Calculated properties

HSE06-D3(BJ)//r2SCAN+rVV10 run on otherwise H-passivated Si(110) surface, reaction SnCl4(g) → SnCl3* + Cl* (dissociative adsorption) at two top atoms that face each other across a trough (bare Si and bare Si), surface cell area 1.25 nm² (remark: not checked against measurements) finished: reaction energy (from the separated reactants to the product) = -3.38 eV
rev-vdW-DF2 run on Si₂H₆* → 2SiH₃* step on Si-terminated Mo₃Si(110) + 8.9 Si/nm², 1.35 nm² surface supercell (remark: this method missed its lab check on clean surfaces' barriers) finished: activation barrier from the adsorbed reactant = 0.76 eV, reverse activation barrier from the separately adsorbed products = 1.89 eV, energy of the transition state relative to the gas-phase reactant = 0.30 eV
ωB97X-D3(BJ) run on formation of In(N(CH₃)₂)F₂ and Al(N(CH₃)₂)2F from InF₃ and Al(N(CH₃)₂)3 via gas-phase ligand exchange finished: In-F distance (reacting bond in the first reactant) = 1.92 Å, In-F Mayer bond order (reacting bond in the first reactant) = 0.91, Hirshfeld charge on the In in the first reactant = 0.99 e, Al-N distance (reacting bond in the second reactant) = 1.78 Å, Al-N Mayer bond order (reacting bond in the second reactant) = 1.11, Hirshfeld charge on the Al in the second reactant = 0.58 e
PBEsol on r2SCAN geometries run on Zn on Zr's site in amorphous Ni50Zr50, mean over sites (remark: the same calculation in r2SCAN missed its lab check; a learned potential made the glass; only 1 site gave a value; sites were chosen for an easy hop of the host's atom) finished: activation energy of the vacancy hop relative to Zr's own (barrier difference less binding) = 0.24 eV